## (100)-oriented InIrO4 surface [P2_1/c], terminated by O over Ir and, on the other side, terminated by O over In
r2SCAN results
mean surface energy γ: 1.89 J m⁻²
average of the principal surface stresses (mean of both faces, tension positive): 2.5 N/m

## Ba2AgAuP2 [P-6m2], (0001) surface, ending in half a plane of Ba over AgP and, on the other side, ending in half a plane of Ba over AuP
r²SCAN+rVV10 results
mean surface energy γ: 1.05 J m⁻²
average of the principal surface stresses (mean of both faces, tension positive): 0.6 N/m

## (001)-oriented SrRh2P2 surface [I4/mmm], terminated by Sr over P and, on the other side, terminated by P over 2 Rh
r2SCAN results
mean surface energy γ: 0.84 J m⁻²
average of the principal surface stresses (mean of both faces, tension positive): 0.6 N/m

## (001)-oriented CaCo2Ge2 surface [I4/mmm], terminated by Ge over 2 Co and, on the other side, terminated by Ca over Ge
r2SCAN results
mean surface energy γ: 1.22 J m⁻²
average of the principal surface stresses (mean of both faces, tension positive): 0.4 N/m

## (101)-oriented Y4Ni3Pt surface [Pm], terminated by Y over Y, Ni and Pt and, on the other side, terminated by Y over Y, Ni and Ni
r2SCAN results
mean surface energy γ: 1.23 J m⁻²
average of the principal surface stresses (mean of both faces, tension positive): 1.5 N/m

## (310)-oriented PZT 25/75 surface [I4mm], terminated by half a layer of O over Pb and, on the other side, terminated by half a layer of O over Pb2Ti2O2
r2SCAN results
mean surface energy γ: 0.89 J m⁻²
average of the principal surface stresses (mean of both faces, tension positive): 0.8 N/m

## Hf2TiIr2In3 [Amm2], (010) surface, ending in TiIn over In and, on the other side, ending in In over Ir
r2SCAN results
mean surface energy γ: 1.52 J m⁻²
average of the principal surface stresses (mean of both faces, tension positive): 1.1 N/m

## (011)-oriented Mo2Ir3B5 surface [Imm2], terminated by B over Ir, B and B and, on the other side, terminated by Mo over B, Ir, B, Mo and Ir
r2SCAN results
mean surface energy γ: 3.16 J m⁻²
average of the principal surface stresses (mean of both faces, tension positive): 1.0 N/m